Computed values

Within DFT (r2SCAN), AgPd4 [C2/m, monoclinic] is found to have a DOS within ~0.4 eV of E_F of 1.383 states/eV per atom.
HfTa5Sn2 [P-4m2] was studied in DFT (r2SCAN), where its DOS within ~0.4 eV of E_F equals 1.034 states/eV per atom, its highest Γ-point phonon frequency of the simulation cell equals 213.4 cm⁻¹ and its mixing enthalpy with respect to Pm-3n Hf3Sn and Pm-3n Ta3Sn equals 34.25 meV/atom.
Within PBEsol+D3(BJ), Al3AsN2 [P63mc, hexagonal] is found to have a DOS within ~0.4 eV of E_F of 0.134 states/eV per atom.
Within DFT (PBEsol), AuCrPd4 [Pmmm, orthorhombic] is found to have a DOS within ~0.4 eV of E_F of 1.037 states/eV per atom, a spin polarisation near the Fermi level of 36.70 %, a highest Γ-point phonon frequency of the simulation cell of 230.7 cm⁻¹ and a maximum local spin moment of 2.547 Bohr magnetons.
Hf2VMoGa2 [P-4m2] was studied in DFT-LDA, where its DOS within ~0.4 eV of E_F equals 0.687 states/eV per atom.
SnPt4S3Se7 [P3m1] was studied in DFT-LDA (remark: doubtful: it relaxed to a cell whose proportions differ from the given one's by over 8%), where its DOS within ~0.4 eV of E_F equals 0.266 states/eV per atom.
GeHfS [P4/nmm, tetragonal] was studied in DFT-LDA (remark: doubtful), where its DOS within ~0.4 eV of E_F equals 0.122 states/eV per atom.
Al2Co3Ni2Rh [Fmmm, orthorhombic] was studied in DFT (PBEsol), where its DOS within ~0.4 eV of E_F equals 1.238 states/eV per atom, its spin polarisation near the Fermi level equals -52.15 %, its Hill-averaged shear modulus G_H equals 71.94 GPa, its aggregate Young's modulus Y (VRH) equals 192.5 GPa, its highest Γ-point phonon frequency of the simulation cell equals 371.8 cm⁻¹ and its maximum local spin moment equals 1.422 Bohr magnetons.
GaY [Cmcm, orthorhombic] was studied in hybrid DFT (HSE06), where its DOS within ~0.4 eV of E_F equals 0.564 states/eV per atom.
La8O3Se [Cm, monoclinic] was studied in DFT-LDA, where its DOS within ~0.4 eV of E_F equals 1.097 states/eV per atom.
CuSb2 [Pnnm] was studied in hybrid DFT (HSE06), where its DOS within ~0.4 eV of E_F equals 0.407 states/eV per atom.
CdGa2 [I41/amd, tetragonal] was studied in vdW-DF-cx, where its DOS within ~0.4 eV of E_F equals 0.391 states/eV per atom.
Within DFT-LDA, HfN3TiW [P-3m1, trigonal] is found to have a DOS within ~0.4 eV of E_F of 0.458 states/eV per atom.
Within DFT-LDA, NP2W3 [R32, rhombohedral] is found to have a DOS within ~0.4 eV of E_F of 0.546 states/eV per atom and a mixing enthalpy with respect to P-6m2 WN and P-6m2 WP of 237.1 meV/atom.
Within DFT-LDA, Ta4ZrNbW2Co4 [Amm2] (+0.75% biaxial strain in the (001) plane) is found to have a DOS within ~0.4 eV of E_F of 0.966 states/eV per atom.
Within DFT (r2SCAN), In3GaN2SbAs [Cm] is found to have a DOS within ~0.4 eV of E_F of 0.094 states/eV per atom and a mixing enthalpy with respect to Cm In3GaN2As2 and Cm In3GaN2Sb2 of -3.552 meV/atom.
WRhO4 [Cmmm] (on the lattice of WCrO4) was studied in DFT (r2SCAN), where its DOS within ~0.4 eV of E_F equals 0.189 states/eV per atom and its highest Γ-point phonon frequency of the simulation cell equals 828.9 cm⁻¹.
Within rev-vdW-DF2, Ge2Y [Fddd, orthorhombic] is found to have a DOS within ~0.4 eV of E_F of 0.365 states/eV per atom.
PdSeTe [P21/c, monoclinic] (-0.8% uniaxial strain along [010]) was studied in hybrid DFT (HSE06), where its DOS within ~0.4 eV of E_F equals 0.382 states/eV per atom.
Au4CaSrY2Zn4 [C2/m, monoclinic] (+2.4% biaxial strain in the (001) plane) was studied in r²SCAN+D3(BJ)-ATM (remark: doubtful: the average over energy may be far from the value at the Fermi level itself, and can even change the other way), where its DOS within ~0.4 eV of E_F equals 0.581 states/eV per atom.
Within DFT (r2SCAN), B2LuY [P-1, triclinic] is found to have a DOS within ~0.4 eV of E_F of 0.571 states/eV per atom, a highest Γ-point phonon frequency of the simulation cell of 932.7 cm⁻¹ and a mixing enthalpy with respect to Cmcm YB and Cmcm LuB of 5.959 meV/atom.
Within HISS, Au9LiNi2 [P-3m1, trigonal] (remark: doubtful: the average over energy may be far from the value at the Fermi level itself, and can even change the other way) is found to have a DOS within ~0.4 eV of E_F of 0.289 states/eV per atom.
As4Pd3PtSr4 [C2, monoclinic] was studied in optB88-vdW, where its DOS within ~0.4 eV of E_F equals 0.435 states/eV per atom.
BaTeSeS [Pmm2] was studied in DFT-LDA, where its DOS within ~0.4 eV of E_F equals 0.226 states/eV per atom.
Within DFT (r2SCAN), CrB-type ScSi [Cmcm] is found to have a DOS within ~0.4 eV of E_F of 0.490 states/eV per atom.
Within HSEsol, NiPtTaZn [F222, orthorhombic] is found to have a DOS within ~0.4 eV of E_F of 0.495 states/eV per atom.
Al3CuIrNi [P4mm, tetragonal] was studied in DFT (PBEsol), where its DOS within ~0.4 eV of E_F equals 0.268 states/eV per atom and its highest Γ-point phonon frequency of the simulation cell equals 407.5 cm⁻¹.
Within vdW-DF3-opt2, CoGe2 (cobalt digermanide) [Cmce, orthorhombic] (+1.5% biaxial strain in the (100) plane) is found to have a DOS within ~0.4 eV of E_F of 0.491 states/eV per atom.
Within SCAN, C5GeSi5Sn [P3m1, trigonal] (-0.8% biaxial strain in the (0001) plane) is found to have a DOS within ~0.4 eV of E_F of 0.107 states/eV per atom.
AlLu [Pm-3m, cubic] was studied in r²SCAN+SOC, where its DOS within ~0.4 eV of E_F equals 0.406 states/eV per atom.
Ba3CaFe2Se9 [P3m1, trigonal] was studied in hybrid DFT (HSE06) (remark: not the ground state), where its DOS within ~0.4 eV of E_F equals 0.309 states/eV per atom, its spin polarisation near the Fermi level equals -0.37 % and its maximum local spin moment equals 3.725 Bohr magnetons.
Within DFT-LDA, Ca6InGaO2 [Fm-3m] is found to have a DOS within ~0.4 eV of E_F of 0.579 states/eV per atom.